| formula | space group | functional | result |
|---|---|---|---|
| PbAgTeF | #129 | r²SCAN+rVV10 | formation energy per atom -1.11 eV atom⁻¹ |
| (C$_{2}$H$_{3}$NCl$_{2}$)(C$_{3}$N$_{3}$Cl$_{3}$)(Cl$_{2}$) | #1 | r²SCAN+D4 | ρ 1.77 g/cc |